[BLYP] LaRuIrGa2 (space group I-4m2): density of states N(E) averaged over approximately E_F ± 0.2 eV = 0.402 states/eV per atom
[HSE06 hybrid DFT] hexagonal gallium phosphide (space group P-6m2, #187): density of states N(E) averaged over approximately E_F ± 0.2 eV = 0.297 states/eV per atom, mean magnitude of the group velocity on the Fermi surface = 13.05 10⁵ m/s
[BEEF-vdW] orthorhombic C4Hf2MoZr (space group Pmmm, #47), in the unit cell of Ti2ZrMoC4: density of states N(E) averaged over approximately E_F ± 0.2 eV = 0.348 states/eV per atom
[MS-B86bl] La3C2 (space group P-3m1): density of states N(E) averaged over approximately E_F ± 0.2 eV = 0.400 states/eV per atom
[TPSS] rhombohedral Ag2CdLa (space group R-3m, #166): density of states N(E) averaged over approximately E_F ± 0.2 eV = 0.807 states/eV per atom, mean magnitude of the group velocity on the Fermi surface = 4.359 10⁵ m/s
[HSE06 hybrid DFT] Ga4P3Bi (space group R3m): density of states N(E) averaged over approximately E_F ± 0.2 eV = 0.060 states/eV per atom
[DFT-LDA] cubic CuGaSn (space group F-43m, #216), in the unit cell of NiGaSn: density of states N(E) averaged over approximately E_F ± 0.2 eV = 0.306 states/eV per atom, mean magnitude of the group velocity on the Fermi surface = 11.49 10⁵ m/s
[r2SCAN meta-GGA] monoclinic Ag5FH4 (space group C2/m, #12): density of states N(E) averaged over approximately E_F ± 0.2 eV = 0.088 states/eV per atom
[HSE06 hybrid DFT] orthorhombic C2GePb3 (space group Imm2, #44): density of states N(E) averaged over approximately E_F ± 0.2 eV = 0.116 states/eV per atom
[r2SCAN+D4] tetragonal BiOTe (space group I4/mmm, #139): density of states N(E) averaged over approximately E_F ± 0.2 eV = 0.084 states/eV per atom
[DFT-LDA] orthorhombic GePb (space group Pmm2, #25): density of states N(E) averaged over approximately E_F ± 0.2 eV = 0.188 states/eV per atom
[LAK] trigonal Hf2OTi2 (space group P-3m1, #164): density of states N(E) averaged over approximately E_F ± 0.2 eV = 0.725 states/eV per atom
[MS-PBEl] hexagonal AsC2SbTi4 (space group P-6m2, #187), in the unit cell of Sc4C2SbAs: density of states N(E) averaged over approximately E_F ± 0.2 eV = 0.566 states/eV per atom
[r2SCAN+SOC] trigonal Ir3Sc2Zn (space group P-3m1, #164): density of states N(E) averaged over approximately E_F ± 0.2 eV = 0.300 states/eV per atom
[HSE12s] rhombohedral GeMoO2 (space group R-3m, #166) (remark: doubtful): density of states N(E) averaged over approximately E_F ± 0.2 eV = 0.268 states/eV per atom
[GGA-PBEsol] hexagonal Cu2Nb (space group P6/mmm, #191), in the unit cell of NbAu2: density of states N(E) averaged over approximately E_F ± 0.2 eV = 0.417 states/eV per atom, mean magnitude of the group velocity on the Fermi surface = 3.921 10⁵ m/s, polarization-averaged intraband plasma energy = 3.903 eV, ħω_p,ab = 2.084 eV, ħω_p,c = 6.083 eV, directionally averaged resistivity–mean free path product = 19.78 10⁻¹⁶ Ω m²
[AM05] MoCuZn (space group P4mm), on the lattice of MoIrZn: density of states N(E) averaged over approximately E_F ± 0.2 eV = 0.457 states/eV per atom
[rev-vdW-DF2] trigonal Ge3SSeTe4 (space group P3m1, #156), in the unit cell of Hf3SSeTe4: density of states N(E) averaged over approximately E_F ± 0.2 eV = 0.717 states/eV per atom
[AM05] A15 trivanadium silicide (space group Pm-3n, #223), +1.6% uniaxial deformation along [111]: density of states N(E) averaged over approximately E_F ± 0.2 eV = 1.486 states/eV per atom, E(ε) − E(0) = 1.266 meV per atom, tension-positive uniaxial stress = 2.666 GPa
[HSEsol] trigonal AuCoCuSn (space group P3m1, #156): density of states N(E) averaged over approximately E_F ± 0.2 eV = 0.278 states/eV per atom, mean magnitude of the group velocity on the Fermi surface = 6.407 10⁵ m/s, Voigt–Reuss–Hill shear modulus = 22.19 GPa, modulus of elasticity (Hill average) = 62.54 GPa, C11 = 140.7 GPa, C12 = 118.4 GPa
[HISS] Sc2AgIn (space group Fm-3m): density of states N(E) averaged over approximately E_F ± 0.2 eV = 0.454 states/eV per atom, mean magnitude of the group velocity on the Fermi surface = 4.395 10⁵ m/s
[GGA-PBEsol] rhombohedral N2Ti3 (space group R3m, #160): density of states N(E) averaged over approximately E_F ± 0.2 eV = 0.721 states/eV per atom, polarization-averaged intraband plasma energy = 2.743 eV, ħω_p,ab = 2.650 eV, ħω_p,c = 2.921 eV, directionally averaged resistivity–mean free path product = 14.74 10⁻¹⁶ Ω m², in-plane ρλ product = 15.65 10⁻¹⁶ Ω m²
[r2SCAN meta-GGA] trigonal HfSSe5V2 (space group P3m1, #156): density of states N(E) averaged over approximately E_F ± 0.2 eV = 0.397 states/eV per atom, spin polarisation near the Fermi level = 79.28 %, largest local magnetic moment (spin contribution) = 1.375 μ_B
[GGA-PBEsol] trigonal CTiW (space group P-3m1, #164): density of states N(E) averaged over approximately E_F ± 0.2 eV = 0.596 states/eV per atom, C11 = 466.8 GPa, C12 = 120.8 GPa, C13 = 124.0 GPa, C33 = 393.6 GPa, C44 = 15.43 GPa